Simulation summary

When the reaction O-H* + O-Sn(NMe2)3* → (O)2Sn(NMe2)2* + HNMe2 (later ligand exchange; following O-H* + Sn(NMe2)4 → O-Sn(NMe2)3* + HNMe2; the grafted Sn is bonded to two O and one OH of the surface) on hydroxylated monoclinic HfO₂(001), with 7.6 bridging OH per nm² (1.06 nm² supercell) is calculated with transition-state theory on rev-vdW-DF2//r2SCAN+rVV10 (remark: r2SCAN+rVV10 missed its lab check on barriers; the products lie above the transition state), the log₁₀[k(100 °C)/s⁻¹] for the barrier-crossing step is 8.7, the log₁₀[k(200 °C)/s⁻¹] for the barrier-crossing step is 9.5, the log₁₀[k(300 °C)/s⁻¹] for the barrier-crossing step is 10.1 and the log₁₀[k(400 °C)/s⁻¹] for the barrier-crossing step is 10.4.
We ran rev-vdW-DF2 on the band of the symmetric C-H stretch of CH3 bonded to three Ru (one mode per cell) at the reacting site after the step AlMe2(OiPr) → AlMe(OiPr)* + Me* on uncovered (0001) face of ruthenium (cell area 1.0 nm²) (remark: not checked against measurements; the product may have lower forms) and found that its infrared intensity per cell for polarization perpendicular to the surface is 0.0 km/mol.
We ran optB88-vdW on rev-vdW-DF2 geometries on an ordered monolayer of the carboxylic acid C7HF5O2 (R-COOH → RCOO* + ½ H2, R = pentafluorophenyl) on clean Ir(111) single-crystal surface (remark: this kind of calculation missed its lab check) and found that its grafting density giving the lowest per-molecule energy (of 2.62, 3.14 and 3.93) is 3.93 molecules/nm².
We ran r2SCAN + Landauer transport on Si at the Σ11 (332)[1-10] symmetric tilt grain boundary in bcc W (substituting for W, 1.06 solute atoms per nm²) (remark: this method missed its lab check on pure metals' clean boundaries; may not be converged) and found that its segregation-induced change in GB specific resistance is -0.26 fΩ m², its resistance–area product (RA) is 1.48 fΩ m², its mean electron reflection probability is 55.5 % and its Landauer G/A is 0.3739 ×10¹⁵ S/m².